Calculations on CaZrTaN₃ (P3m1) with r2SCAN meta-GGA yield a magnetic moment per atom of 0.00 Bohr magnetons per atom.
Calculations on B2 IrAl with r2SCAN meta-GGA yield a minimum over directions of the r2SCAN phonon-limited resistivity ρ at room temperature of 3.28 μΩ-cm, a resistivity ratio of the least conductive to the most conductive direction at the r2SCAN level of 1, an electrical resistivity due to phonon scattering at 77 K, calculated with Ziman's formula and the r2SCAN functional of 0.48 μΩ-cm, a temperature coefficient of resistivity (TCR) due to electron-phonon scattering at room temperature, calculated with r2SCAN of 0.384 % per K, a Drude relaxation time at room temperature (r2SCAN) of 78.6 fs and an unscreened plasma frequency ω_p from the r²SCAN functional of 4.36 eV.
Calculations on K₄ZnBi₂ (R3̄m) with HSE06 hybrid DFT yield a calculated energy band gap of 1.01 eV.
With r2SCAN+rVV10, we obtain for CsRh₂Se₂ (I4/mmm) (remark: the magnetic order is undecided) a maximum local magnetic moment of 0.47 Bohr magnetons, a μ_0M of 0.12 T, a spin polarization ratio at the Fermi energy (absolute value) of 32 % and an energy gain of the FM state over the most stable alternative spin configuration of 1 meV per magnetic atom.